SiGe (Ge fraction 0.28125)/Ge heterojunction on a (001) Si0.625Ge0.375 substrate; HSE06 + SOC; CBM of Ge relative to Si0.71875Ge0.28125 0.402 eV; VBM of Si0.71875Ge0.28125 relative to Ge -0.712 eV; computed bandgap of Si0.71875Ge0.28125 0.959 eV; computed bandgap of Ge 0.649 eV
InAlAs (In fraction 0.9375)/AlSb heterojunction on a (110) In0.125Al0.875Sb substrate; HSE06 + SOC; CBM of AlSb relative to In0.9375Al0.0625As 1.57 eV; VBM of In0.9375Al0.0625As relative to AlSb -0.149 eV; computed bandgap of In0.9375Al0.0625As 0.0907 eV; computed bandgap of AlSb 1.51 eV
PbTiO3/CaSnO3 heterojunction on a (001) GdScO3 substrate; a dielectric-dependent hybrid + SOC (remark: this method failed a lab check: barrier for electrons); CBM of CaSnO3 relative to PbTiO3 0.643 eV
InAlAs (In fraction 0.75)/InGaSb (In fraction 0.1875) heterojunction on a (001) In0.75Al0.25As substrate; HSE06 + SOC; CBM of In0.1875Ga0.8125Sb relative to In0.75Al0.25As 0.584 eV; VBM of In0.75Al0.25As relative to In0.1875Ga0.8125Sb -0.933 eV; computed bandgap of In0.75Al0.25As 0.851 eV; computed bandgap of In0.1875Ga0.8125Sb 0.502 eV